Simulation summary

Task: estimate the r²SCAN+D3(BJ) result for AlGaInN3 (Cm, no. 8) (remark: doubtful: it includes the strain energy of another functional's geometry).
Answer: mixing energy relative to InAl2N3 and InGa2N3 in the Cm structure -0.376 meV/atom